First-principles data

formula	system	functional	remark	quadrupole coupling C_Q of ⁷¹Ga [MHz]
reduced-density amorphous InGaZnO$_{4}$ (ρ = 5.53 g cm⁻³)	Ga atom (bonded to 4 O; 3.92 Å from the defect) at an O vacancy holding one H (charge -1; as H on metal; the missing O was bonded to 1 Ga and 3 Zn; nearest metals Zn at 2.0 Å, Ga at 2.2 Å, Zn at 2.5 Å, Zn at 2.5 Å and Zn at 2.7 Å)	LAK on r²SCAN geometries	such values missed their lab check; a learned potential made the glass; it may ionize in a larger cell; metals trap two of the electrons, and in HSE06 such forms are almost never as stable as charge +1	-14.3